- lithium uranium niobium oxide LiUNbO6 (space group P21/c, No. 14): r²SCAN dimensionless Fröhlich parameter α (electrons) 3.32, Fröhlich polaron binding energy for electrons 258.2 meV, Fröhlich coupling constant for holes 5.67, high-frequency dielectric constant ε∞ used in the polaron model 4.43, static dielectric constant used in the polaron calculation 20.5, ⟨ħω_LO⟩ 75 meV